Computed values

[DD-r2SCAN] monoclinic HfO₂, Li substituting for Hf (Li_Hf), total spin moment of 3 μB in the +2 charge state and 2 μB in the +1 charge state (remark: the same atoms are lower as another defect; the spin is unsure; the host itself traps this carrier about as well): transition level above valence band (+2/+1) = 0.72 eV, transition level below conduction band (+2/+1) = 5.86 eV